First-principles data

compound & symmetry & system & method & remark & result \\
\hline
B2TiW2 & P4/mbm & - & DFT-r2SCAN & - & interband ε2 (3 eV) 15; interband ε2 (5 eV) 13 \\
WRh3Al2 & P4/mmm & - & DFT-r2SCAN & - & calculated band gap with spin-orbit coupling 0.00 eV \\
Ti2Cr & Cmcm & - & DFT-r2SCAN & - & resistivity times mean free path along worst axis 53.2 ×10⁻¹⁶ Ω m² \\
NiP2Y & I-4m2 & - & DFT-r2SCAN & - & shear modulus 85.9 GPa; Young's modulus 211 GPa; Poisson ratio 0.23; density 5.25 g/cm³; hydrostatic bulk modulus 128 GPa; universal anisotropy index 0.13 \\
Ni3RhSi4Y2 & P-4m2 & - & DFT-r2SCAN & - & width of hyperbolic range 0.00 eV; mean interband ε2 from 800 to 2500 nm 26 \\
Al3CoNb3Si2 & P-62m & - & DFT-r2SCAN & - & mean Bader basin volume (Nb) 15.3 Å³; mean Bader basin volume (Co) 22.5 Å³; mean Bader basin volume (Al) 6.8 Å³; mean Bader basin volume (Si) 21.4 Å³ \\
Mg2Mn3S8Ti & C2/m & - & DFT-r2SCAN & - & states at the Fermi level 0.22 per eV per atom \\
LaO6TeY & P-31c & - & DFT-r2SCAN & - & hole mass (in the ab plane) 3.8 m_e; hole mass (along c) 5.3 m_e \\
Co6GaLa12 & Im-3 & - & DFT-r2SCAN & - & states at the Fermi level per eV per atom of its element (La 5d) 0.61; states at the Fermi level per eV per atom of its element (La 4f) 0.072; states at the Fermi level per eV per atom of its element (Co 3d) 0.70; states at the Fermi level per eV per atom of its element (Ga 4s) 0.015; states at the Fermi level per eV per atom of its element (Ga 4p) 0.89 \\
CrCuS4Tl2 & Fddd & - & r²SCAN+SOC & - & magnetic anisotropy constant 0.058 MJ/m³; magnetic anisotropy energy 0.070 meV per magnetic atom; spin magnetisation 0.06 T \\
Ir3MnSi4Y2 & P-4m2 & - & DFT-r2SCAN & metallic, and in good metals electrons carry most of the heat & bulk over shear modulus 2.97; longitudinal sound speed 5.06 km/s; transverse sound speed 2.44 km/s; mean sound speed 2.74 km/s; Debye temperature 320 K; minimum lattice thermal conductivity 0.85 W/(m K) \\
GeTe4V & Cmc21 & - & r²SCAN+rVV10 & - & energy above hull 64 meV/atom; cohesive energy 3.40 eV/atom; density 6.28 g/cm³; formation energy with spin-orbit coupling -0.227 eV/atom \\
Cs2Rb3AuP2 & P63/mmc & - & r²SCAN+rVV10 & - & field gradient Vzz (Cs) -2.81 ×10²¹ V/m²; field gradient's asymmetry (Cs) 0.00; quadrupole coupling size (Cs) 0.233 MHz; highest NQR line (Cs) 0.050 MHz; field gradient Vzz (P) 2.33 ×10²¹ V/m²; field gradient's asymmetry (P) 0.00 \\
NiSnSr & C2/m & - & DFT-r2SCAN & - & elastic constant (C44) 26.4 GPa; elastic constant (C55) 15.3 GPa; elastic constant (C66) 30.8 GPa; elastic constant (C15) 10.5 GPa; elastic constant (C25) 10.9 GPa; elastic constant (C35) -4.2 GPa \\
Cu2S2Se2SnZn & Fmm2 & - & DFT-r2SCAN & - & hole mass (along a) 0.26 m_e; hole mass (along c) 0.94 m_e; hole mass (along b) 2.3 m_e \\
C3Nb2P3Zr4 & C2/c & - & DFT-r2SCAN & - & nearest neighbours (Nb–C) 2.27 Å; nearest neighbours (Zr–C) 2.34 Å; nearest neighbours (Nb–P) 2.61 Å \\
Ir5Nb & Cmmm & - & DFT-r2SCAN & - & absorption of a small sphere in water (400 to 700 nm) 7.6 μm²/μm³; absorption of a small sphere in water (700 to 1350 nm) 2.9 μm²/μm³ \\
AgCoIO6 & C2 & - & DFT-HSE06 & - & calculated band gap 1.40 eV \\
CuGdSSrTe2 & Cmcm & 155Gd Mössbauer spectrum & r²SCAN+rVV10 & - & isomer shift against a source in SmPd3 (Gd) 0.56 mm/s; quadrupole coupling (Gd) -1.63 mm/s; field gradient Vzz (Gd) -3.71 ×10²¹ V/m²; field gradient's asymmetry (Gd) 0.43 \\
Al4Ga2LaNi & P4/mmm & - & DFT-r2SCAN & - & bulk modulus 97 GPa \\
MgSc2S3 & P-3m1 & - & DFT-r2SCAN & - & resistivity times mean free path along worst axis 230 ×10⁻¹⁶ Ω m² \\
Cl8Cu2TlZr & P-1 & - & r²SCAN+rVV10 & - & electron density of states mass 5.7 m_e; effective density of conduction states at 300 K 3.4e+20 per cm³; distance to the next conduction band of its spin 1.78 eV; hole mass 6.6 m_e; hole density of states mass 6.5 m_e; effective density of valence states at 300 K 4.2e+20 per cm³ \\
Mg4RhGa & C2/c & - & DFT-r2SCAN & - & permittivity at 633 nm (ε1) -16; permittivity at 633 nm (ε2) 18 \\
Ca3F2Sn & Cmcm & - & r²SCAN shifted to the HSE06 gap & - & refractive index at 589 nm (along a) 5.84; refractive index at 589 nm (along b) 3.71; refractive index at 589 nm (along c) 5.72 \\
C4H2ClN3O2 & Pna21 & - & r²SCAN+rVV10 shifted to the HSE06 gap & - & refractive index at long wavelengths 1.82; electronic permittivity 3.32; refractive index at 589 nm 1.88; birefringence at long wavelengths 0.347; birefringence at 589 nm 0.399; Abbe number 20 \\
PdPt6Cu5 & P2/m & - & DFT-r2SCAN & - & plasma frequency 4.97 eV; rms Fermi velocity 3.86 ×10⁵ m/s; resistivity times mean free path 9.07 ×10⁻¹⁶ Ω m²; lowest plasma frequency 4.06 eV; highest plasma frequency 5.64 eV; resistivity times mean free path along best axis 7.37 ×10⁻¹⁶ Ω m² \\
InMgSn2Sr & I-4m2 & - & DFT-r2SCAN & - & permittivity at 633 nm (ε1) 2.6; permittivity at 633 nm (ε2) 20 \\
LaMn2O12Sr3Ti2 & P1 & - & r²SCAN+U & - & electrons per atom (filled shells, Ti 3d) 1.9; band centre from the valence band top (filled shells, Ti 3d) -4.18 eV; electrons per atom (filled shells, O 2p) 5.0; band centre from the valence band top (filled shells, O 2p) -3.14 eV \\
CuLa4Te3 & Cmmm & - & r²SCAN+rVV10 & - & volume 32.5 Å³ per atom \\
AcO6PuRb2 & Fm-3m & - & r²SCAN+U & - & sizes of spin moments (with spin-orbit coupling, Pu) 1.17 μB \\
SrMgNi4 & F-43m & - & DFT-r2SCAN & - & colour CIELAB (L*) 82; colour CIELAB (a*) -1; colour CIELAB (b*) 11; colour CIELAB (C*) 11 \\
La4MgGa2 & R-3m & - & DFT-r2SCAN & - & volume 29.9 Å³ per atom \\